Calculated properties

amorphous oxide with a metal composition of In:Ga:Zn = 1:3:2, O atom (bonded to 1 In and 2 Zn; 3.01 Å from the defect) at an O vacancy (charge 0; the missing O was bonded to 2 In, 1 Ga and 1 Zn; nearest metals In at 1.8 Å, Zn at 1.9 Å, In at 2.3 Å, Zn at 3.2 Å and Ga at 3.2 Å) | HSE06 on r2SCAN geometries (remark: such values missed their lab check; a learned potential made the glass; includes a lasting rearrangement of the glass) | ¹⁷O quadrupole coupling constant (C_Q) 6.00 MHz
TiN(001)/m-ZrO2(010)/TiN(001) stack with 5.5 extra O atoms per nm², O atom (bonded to 3 Zr at 2.02 to 2.12 Å; 3.5 Å from the defect's centre; 4.2 Å into the monoclinic ZrO2(010) from the electrode's outer plane) at interstitial F (2.1 Å into the monoclinic ZrO2(010) from the electrode's outer plane) in a stack | r2SCAN ΔSCF (remark: atoms' shifts narrowly missed their lab check; one small model of the interface; includes a wider rearrangement of the stack) | defect-induced shift in the O 1s binding energy of the same atom 0.33 eV
coherent periodic TiO2/ZrO2 multilayer in the anatase structure with (001)-oriented layers, period of 2 and 1 cation planes, stress-free, C2/c, ideal anatase frame with a ≤ b, single domain, 0 K, clamped cell | DFT-PBEsol (remark: the same calculation in r2SCAN+rVV10 missed its lab check) | εr (E ⊥ layers, between ±1 MV/cm) 22.9 | electric-field-induced polarisation along the stacking direction at 1 MV/cm 1.94 μC cm⁻² | stored energy density at an out-of-plane field of 1 MV/cm 0.96 J/cm³
gallium phosphide (space group F-43m), Zn_Ga at the Ga core of the 30° Shockley partial dislocation, Burgers vector 1/6⟨112⟩, line along ⟨110⟩, glide plane (111), core structure: glide set, with its core atoms paired along the line, one defect per 15.4 Å of line | DFT-r2SCAN (remark: this method missed its lab check in Si; only the best place tried, as it's hardly bound or is repelled; includes the potential of a charged line, which depends on the cell) | binding energy to the dislocation (positive = attractive) for a mid-gap Fermi level, charge state +1 at the core and -1 in the bulk -0.06 eV
AlN(10-10) with one NH2 adsorbed at each top-layer Al site and one H at each top-layer N site, Zn atom (in C2H5Zn; bonded to C, and to 2 N of the surface) of the adsorbed product of the step N-H* + ZnEt2 → N-ZnEt* + C2H6, surface coverage 1.08 nm⁻² | r2SCAN ΔSCF on r2SCAN+rVV10 geometries (remark: its lab check passed, but had no case like this; its calibration, in a metal, may not carry over; the product may have lower forms) | Zn 2p3/2 binding energy (referenced to the vacuum level of the adsorbate-free surface, calibrated to one measured line) 1026.10 eV
elementary step Si(CH3)3* + * → Si(CH3)2* + CH3* on Pt(111) | harmonic transition-state theory on RPBE//rev-vdW-DF2 | log₁₀ of the forward rate constant kf (s⁻¹) at 200 °C 6.4 | log₁₀ of the forward rate constant kf (s⁻¹) at 300 °C 7.4 | log₁₀ of the forward rate constant kf (s⁻¹) at 400 °C 8.2 | log10 of the backward rate constant in site⁻¹ s⁻¹ at 300 °C and unit coverages 2.4
wurtzite GaN co-doped with Li (8.33% of cation sites) and Zr (16.7% of cation sites), single-domain, fully relaxed Ga36Zr8Li4N48 supercell, one special quasi-random structure | r2SCAN+rVV10 (remark: this method missed its lab check) | d33 10.3 pm/V | d31 -3.7 pm/V | d15 -4.2 pm/V | d33,f piezo coefficient of a clamped thin film (c-axis direction) 7.14 pm/V
m-zirconia, complex formed by substitutional niobium on the zirconium site and an oxygen monovacancy, charge +2, spin 1/2, on the O site with 3 Zr at a mean 2.09 Å, about C1 symmetry, nucleus: Zr with 7 O at 2.05 to 2.28 Å, 3.4 Å from the atom with the most spin | r2SCAN on HSE06 geometries | net spin within the atom's Voronoi cell 0.007 electrons